the aqueous cleavage of the Sn-O bond of Sn(OH)3-OIn(OH)2(H2O) (a cluster model of an oxide of In, Ga, Zn or Sn, such as IGZO or ITO) by HF2⁻ (3 further explicit waters, etchant at 1 mol/L, a path on which the metal first binds the new group) was studied in B3LYP-D4/C-PCM (remark: this method missed its lab check; the metal has fewer neighbors than in many solids, so may react far more easily than its film; the metal may hold too few waters; ωB97M-V's barriers on metals are below measured ones; forms with a further bridge, which can be much lower, were left out), where its Gibbs free energy increase at 25 °C between the two points that define the ωB97M-V barrier equals 53.8 kJ/mol. Within B3LYP-D4/C-PCM, the aqueous cleavage of the Si-Si bond of SiH2(OH)-SiH2CH3 (a cluster model of carbon-doped silicon) by F⁻ (3 further explicit waters, etchant at 1 mol/L, associative path) (remark: this method missed its lab check) is found to have a Gibbs free energy increase at 25 °C between the two points that define the ωB97M-V barrier of 106.7 kJ/mol. Within B3LYP-D4/C-PCM, the aqueous cleavage of the Si-N bond of Si(NHSiH3)2(OH)-NHSiH3 (a cluster model of silicon nitride) by water (helped by NH3) (3 further explicit waters, etchant at 1 mol/L, associative path) (remark: this method missed its lab check; ωB97M-V's Si-N barriers are far below those from measured etch rates) is found to have a Gibbs free energy increase at 25 °C between the two points that define the ωB97M-V barrier of 85.1 kJ/mol. the solution-phase oxidation by HO2⁻ of the Ge–Si linkage in Ge(SiH3)2F–SiH3 (a cluster mimicking SiGe, with water as solvent) (3 further explicit waters, etchant at 1 mol/L, multistep oxidation) was studied in B3LYP-D4/C-PCM (remark: this method missed its lab check; ωB97M-V's barriers for Ge and SiGe are far above those from measured etch rates), where its Gibbs free energy increase at 25 °C between the two points that define the ωB97M-V barrier equals 22.0 kJ/mol. Within B3LYP-D4/C-PCM, the aqueous cleavage of the Si-H bond of Si(BH3⁻)(SiH3)(OH)-H (a cluster model of silicon with boron) by HF (3 further explicit waters, etchant at 1 mol/L, associative path) (remark: this method missed its lab check) is found to have a Gibbs free energy increase at 25 °C between the two points that define the ωB97M-V barrier of 120.5 kJ/mol. Within B3LYP-D4/C-PCM, the aqueous oxidation of the Si-H bond of Si(OSiH3)2(SiH3)-H (a cluster model of silicon's native oxide) by HO2⁻ (3 further explicit waters, etchant at 1 mol/L, multistep oxidation) (remark: this method missed its lab check) is found to have a Gibbs free energy increase at 25 °C between the two points that define the ωB97M-V barrier of 39.3 kJ/mol. Within B3LYP-D4/C-PCM, the cleavage of the Si–N bond by aqueous F⁻ in the Si(NH2)3-N(CH3)SiH3 cluster model of SiCN (3 further explicit waters, etchant at 1 mol/L, associative path) (remark: this method missed its lab check; ωB97M-V's Si-N barriers are far below those from measured etch rates) is found to have a Gibbs free energy increase at 25 °C between the two points that define the ωB97M-V barrier of 93.1 kJ/mol. Si–Si scission by aqueous NH4⁺/HF2⁻ in Si(SiH3)(OH)2-SiH3 (Si cluster model) (3 further explicit waters, etchant at 1 mol/L, its parts already together, associative path) was studied in B3LYP-D4/C-PCM (remark: this method missed its lab check), where its Gibbs free energy increase at 25 °C between the two points that define the ωB97M-V barrier equals 73.0 kJ/mol. Within B3LYP-D4/C-PCM, the aqueous cleavage of the P-O bond of [PH(O)2-OCH2CH3]⁻ by OH⁻ (3 further explicit waters, etchant at 1 mol/L, associative path) (remark: this method missed its lab check; continuum solvation is poor at so high a charge) is found to have a Gibbs free energy increase at 25 °C between the two points that define the ωB97M-V barrier of 128.3 kJ/mol. Within B3LYP-D4/C-PCM, the oxidative attack of ClO⁻ on the Si–Si bond of the SiH(SiH3)2–SiH3 cluster model of Si in water (3 further explicit waters, etchant at 1 mol/L, one-step oxidation) (remark: this method missed its lab check) is found to have a Gibbs free energy increase at 25 °C between the two points that define the ωB97M-V barrier of 60.5 kJ/mol. Within B3LYP-D4/C-PCM, the aqueous cleavage of the Si-O bond of Si(OH)2-O in the ring Si(OH)2O(SiH2O) (a cluster model of strained SiO2) by F⁻ (3 further explicit waters, etchant at 1 mol/L, associative path) (remark: this method missed its lab check) is found to have a Gibbs free energy increase at 25 °C between the two points that define the ωB97M-V barrier of 23.6 kJ/mol. the aqueous cleavage of the Si-H bond of Si(SiH3)(CH3)(OH)-H (a cluster model of silicon with carbon) by water (3 further explicit waters, in pure water, associative path) was studied in B3LYP-D4/C-PCM (remark: this method missed its lab check), where its Gibbs free energy increase at 25 °C between the two points that define the ωB97M-V barrier equals 130.9 kJ/mol. Within B3LYP-D4/C-PCM, the aqueous cleavage of the Si-N bond of Si(NH2)3-NHSiH3 (a cluster model of silicon nitride) by water (helped by HF) (3 further explicit waters, etchant at 1 mol/L, associative path) (remark: this method missed its lab check; ωB97M-V's Si-N barriers are far below those from measured etch rates) is found to have a Gibbs free energy increase at 25 °C between the two points that define the ωB97M-V barrier of 38.8 kJ/mol. Within B3LYP-D4/C-PCM, the aqueous cleavage of the Si-O bond of SiF3-OSi(CH3)3 (a cluster model of a silylated oxide or low-k film) by water (3 further explicit waters, in pure water, associative path) (remark: this method missed its lab check; a lower path may exist) is found to have a Gibbs free energy increase at 25 °C between the two points that define the ωB97M-V barrier of 77.7 kJ/mol. the aqueous cleavage of the Si-O bond of Si(OH)3-OCH3 (a cluster model of deposited SiO2) by HF with H3O⁺ (3 further explicit waters, etchant at 1 mol/L, its parts already together, associative path) was studied in B3LYP-D4/C-PCM (remark: this method missed its lab check), where its Gibbs free energy increase at 25 °C between the two points that define the ωB97M-V barrier equals 58.5 kJ/mol. the aqueous cleavage of the Si-O bond of Si(OSiH3)F2-OSiH3 (a cluster model of SiO2) by water (helped by H3PO4) (3 further explicit waters, etchant at 1 mol/L, associative path) was studied in B3LYP-D4/C-PCM (remark: this method missed its lab check), where its Gibbs free energy increase at 25 °C between the two points that define the ωB97M-V barrier equals 51.7 kJ/mol. the aqueous cleavage of the Si-Si bond of SiH2(OH)-SiH3 (a cluster model of silicon) by water (3 further explicit waters, in pure water, direct path with no adduct) was studied in B3LYP-D4/C-PCM (remark: this method missed its lab check), where its Gibbs free energy increase at 25 °C between the two points that define the ωB97M-V barrier equals 113.3 kJ/mol. the oxidation of the Si–Ge linkage in the SiGe model compound SiH(SiH3)2–GeH3 with AcOOH in H2O (3 further explicit waters, etchant at 1 mol/L, one-step oxidation) was studied in B3LYP-D4/C-PCM (remark: this method missed its lab check; ωB97M-V's barriers for Ge and SiGe are far above those from measured etch rates), where its Gibbs free energy increase at 25 °C between the two points that define the ωB97M-V barrier equals 116.6 kJ/mol. aqueous-phase HF2⁻ attack cleaving the Ti–N linkage of the Ti(OH)3-NHTi(OH)3 cluster representing an oxidized titanium nitride surface (3 further explicit waters, etchant at 1 mol/L, a path on which the metal first binds the new group) was studied in B3LYP-D4/C-PCM (remark: this method missed its lab check; the metal has fewer neighbors than in many solids, so may react far more easily than its film; the metal may hold too few waters; ωB97M-V's barriers on metals are below measured ones; forms with a further bridge, which can be much lower, were left out), where its Gibbs free energy increase at 25 °C between the two points that define the ωB97M-V barrier equals 36.9 kJ/mol. Ge–Ge bond oxidation in GeH2(GeH3)-GeH3 (a germanium cluster model) by Cl2 in aqueous solution (3 further explicit waters, etchant at 1 mol/L, one-step oxidation) was studied in B3LYP-D4/C-PCM (remark: this method missed its lab check; ωB97M-V's barriers for Ge and SiGe are far above those from measured etch rates), where its Gibbs free energy increase at 25 °C between the two points that define the ωB97M-V barrier equals 74.1 kJ/mol. the aqueous cleavage of the Si-Si bond of SiH2(SiH3)-SiH3 (a cluster model of silicon) by H3PO4 (3 further explicit waters, etchant at 1 mol/L, direct path with no adduct) was studied in B3LYP-D4/C-PCM (remark: this method missed its lab check), where its Gibbs free energy increase at 25 °C between the two points that define the ωB97M-V barrier equals 147.4 kJ/mol. HCl-induced splitting of Si(OSiH3)3-OH (SiO2 model cluster) at its Si–O bond under aqueous conditions (3 further explicit waters, etchant at 1 mol/L, its parts already together, direct path with no adduct) was studied in B3LYP-D4/C-PCM (remark: this method missed its lab check), where its Gibbs free energy increase at 25 °C between the two points that define the ωB97M-V barrier equals 86.6 kJ/mol. Within B3LYP-D4/C-PCM, Si-Si scission by OH⁻(aq) (Si model cluster: SiH2(OH)-SiH3) (3 further explicit waters, etchant at 1 mol/L, associative path) (remark: this method missed its lab check) is found to have a Gibbs free energy increase at 25 °C between the two points that define the ωB97M-V barrier of 58.2 kJ/mol. Within B3LYP-D4/C-PCM, the aqueous cleavage of the Ga-O bond of GaF2(H2O)-OGa(OH)2(H2O) (a cluster model of Ga2O3) by F⁻ (3 further explicit waters, etchant at 1 mol/L, a path on which the metal first binds the new group) (remark: this method missed its lab check; the metal has fewer neighbors than in many solids, so may react far more easily than its film; the metal may hold too few waters; ωB97M-V's barriers on metals are below measured ones; forms with a further bridge, which can be much lower, were left out) is found to have a Gibbs free energy increase at 25 °C between the two points that define the ωB97M-V barrier of 28.0 kJ/mol.